Simulation summary

Crystal  Space group  Case  Method  Remark  Result
hydroxylated α-Al2O3 (0001) facet with bridge-bonded OH at a surface concentration of 15.3/nm²  -  F atom (in C2F3O2; bonded to C; accepting an H bond from O; one of 3 alike) of the adsorbed product of the step OH* + CF3COOH → O2CCF3* + H2O, surface coverage 0.73 nm⁻²  HSE06 ΔSCF on r2SCAN+rVV10 geometries  not checked against measurements; the product may have lower forms  F 1s binding energy minus that of F bonded to C in gaseous CF3COOH -2.08 eV
Si0.5Ge0.5(100)-(2×1), with one H on each dimer atom  -  F atom (in C2H2F3O2; bonded to C; one of 3 alike) of reacted CF3COOH (turned into C2H2F3O2 (with H from the slab, on Si)), coverage 0.82 per nm²  PBEsol ΔSCF on r2SCAN+rVV10 geometries  not checked against measurements; one random arrangement of the alloy; other products may be lower  F 1s binding energy minus that of F bonded to C in gaseous CF3COOH -1.64 eV
hydroxylated wurtzite ZnO(0001) (5.6 bridging OH/nm²)  -  F atom (in C2F3O2; bonded to C; one of 3 alike) of the adsorbed product of the step OH* + CF3COOH → O2CCF3* + H2O, surface coverage 0.92 nm⁻²  r2SCAN ΔSCF on r2SCAN+rVV10 geometries  not checked against measurements; the slab has an unscreened polarization field; the product may have lower forms  F 1s binding energy minus that of F bonded to C in gaseous CF3COOH -2.53 eV; initial-state contribution to the F 1s core-level shift relative to F bonded to C in gas-phase CF3COOH -1.49 eV; final-state effect on the F 1s core-electron binding energy shift from F bonded to C in gaseous CF3COOH -1.04 eV
clean NiAl(110) surface  -  F atom (bonded to Al of the surface) of reacted hexafluorobutadiene (split into 2 × F (on Al) and C4F4 (on Al and Ni)), surface coverage 1.08 nm⁻²  RPBE ΔSCF on r2SCAN+rVV10 geometries  not checked against measurements; other products may be lower  F 1s CLS w.r.t. C-bound F in C4F6(g) (heavy-neighbour distance 1.31 Å, adsorbate-free surface WF added) -6.63 eV
hydroxylated monoclinic ZrO2(-111), with 4.5 bridging OH per nm²  -  F atom (bonded to Zr of the surface; one of 2 alike) of reacted XeF2 (split into Xe (with no bond to the surface) and 2 × F (on Zr)), coverage 0.75 per nm²  r2SCAN ΔSCF on r2SCAN+rVV10 geometries  not checked against measurements; other products may be lower  F 1s binding energy minus that of F bonded to Xe in gaseous XeF2 -3.11 eV; initial-state contribution to the F 1s core-level shift relative to F bonded to Xe in gas-phase XeF2 -2.05 eV; final-state effect on the F 1s core-electron binding energy shift from F bonded to Xe in gaseous XeF2 -1.06 eV
clean TiN(100) surface  -  F atom (bonded to W, and to Ti of the surface; one of 4 alike) of intact adsorbed WF6, surface coverage 0.86 nm⁻²  PBEsol ΔSCF on r2SCAN+rVV10 geometries  not checked against measurements  BE(F 1s) + Φ(adsorbate-free surface) − BE(F 1s, F bonded to W in WF6 gas) -5.60 eV
Ga1 In1 O4 Zn1  P2/m, #10  F in an interstitial position paired with Al incorporated on the Ga sublattice, Ga and Zn ordered in rows, charge -1, atom: F with 1 Al at 1.82 Å, 2 Zn at 2.00 Å and 2 O at 2.27 Å, part of the defect  HSE06 ΔSCF on r2SCAN geometries  such values missed their lab check, which had only other elements  F 1s binding energy minus that of fluorine substituting for oxygen in charge state +1 -1.90 eV
bare Cu(111)  -  F atom (bonded to Ge) of intact adsorbed GeF4, coverage 1.14 per nm²  PBEsol ΔSCF on r2SCAN+rVV10 geometries  not checked against measurements; at best metastable, as a reacted form is lower  BE(F 1s) + Φ(adsorbate-free surface) − BE(F 1s, F bonded to Ge in GeF4 gas) -4.94 eV
bare Co(0001)  -  F atom (bonded to 3 Co of the surface) of the adsorbed product of the step MoF6 → MoF5* + F*, coverage 1.19 per nm²  r2SCAN ΔSCF on r2SCAN+rVV10 geometries  not checked against measurements; the product may have lower forms  BE(F 1s) + Φ(adsorbate-free surface) − BE(F 1s, F bonded to Mo in MoF6 gas) -4.40 eV; initial-state F 1s chemical shift referenced to Mo-bonded F in the free MoF6 molecule, after adding the surface's pre-adsorption work function -1.57 eV; final-state contribution to the F 1s core-level shift relative to F bonded to Mo in gas-phase MoF6, with the work function of the adsorbate-free surface added -2.83 eV
quartz (SiO2)  P3221, #154  Zr incorporated on the Si sublattice paired with F incorporated on the O sublattice, charge -1, atom: F with 1 Zr at 1.99 Å and 1 O at 2.54 Å, part of the defect  r2SCAN ΔSCF  such values missed their lab check, which had only other elements  F 1s binding energy minus that of fluorine substituting for oxygen in charge state +1 -7.53 eV; initial-state F 1s binding-energy shift with respect to the F_O defect with charge +1 -6.68 eV; final-state relaxation contribution to the F 1s BE shift (reference: F on the O sublattice at charge +1) -0.85 eV
Si(100)-(2×1) with one OH and one H coadsorbed on each dimer in a non-alternating arrangement along the row  -  F atom (in C2HF3O2; bonded to C; one of 3 alike) of reacted CF3COOH (inserted into a surface Si-Si bond), surface coverage 0.85 nm⁻²  PBEsol ΔSCF on r2SCAN+rVV10 geometries  not checked against measurements; other products may be lower  F 1s binding energy minus that of F bonded to C in gaseous CF3COOH -2.00 eV
fluorite CaF2  -  H in an interstitial position paired with O incorporated on the F sublattice, charge 0, atom: F with 4 Ca at 2.33 to 2.43 Å and 1 O at 2.69 Å, 2.3 Å from the defect  PBEsol ΔSCF on r2SCAN geometries  such values missed their lab check, which had only other elements  ΔEB(F 1s) relative to the perfect crystal -0.17 eV